First-principles data

| Formula | Symmetry | Method | Strongest IR peak position [1/cm] | Integrated molar absorption coefficient of the strongest IR band [km/mol] | Total infrared intensity [km/mol] | Highest infrared-active longitudinal optical mode frequency [1/cm] |
|---|---|---|---|---|---|---|
| H2Mn3NaO12P3 | C2/c | r²SCAN+U and HSE06 | 2409 | 8409 | 22930 | 2550 |
| RbS8V5 | Cm | r²SCAN+U and HSE06 | 317 | 432 | 5063 | 406 |
| F6NiPb | R-3 | r²SCAN+U and HSE06 | 497 | 646 | 1706 | 570 |
| Ag6NbS8Ta | P-4m2 | r²SCAN+rVV10 and r²SCAN | 376 | 462 | 1095 | 395 |
| distorted-rutile NbO2 | I41/a | DFT (r2SCAN) | 563 | 1903 | 4481 | 767 |
| Al2S5Sn2 | Pna21 | DFT (r2SCAN) | 450 | 407 | 4811 | 483 |
| Ba3O4Pt | I4/mmm | DFT (r2SCAN) | 488 | 3650 | 5417 | 609 |
| Ga2Ge2O7 | P21/c | DFT (r2SCAN) | 677 | 1342 | 7110 | 1079 |
| InPS4 | C2/m | r²SCAN+rVV10 and r²SCAN | 485 | 692 | 2200 | 604 |
| Ca2LaSbO6 | Pc | DFT (r2SCAN) | 378 | 904 | 7597 | 698 |
| CdC7H2O6·3H2O | P1 | DFT (r2SCAN) | 3455 | 2462 | 15655 | 3717 |
| Na2TiO3 | C2/c | DFT (r2SCAN) | 297 | 1212 | 3800 | 859 |